Computed values

We ran r2SCAN+rVV10 on the (010) face of CaYO₂(O₂) (Cm) and found that its electron affinity χ from a semilocal functional is 4.74 eV and its IE (semilocal DFT) is 5.22 eV.

When the (110) face of chalcopyrite magnesium germanium diarsenide is calculated with r2SCAN+rVV10, the electron affinity χ from a semilocal functional is 3.74 eV and the IE (semilocal DFT) is 5.19 eV.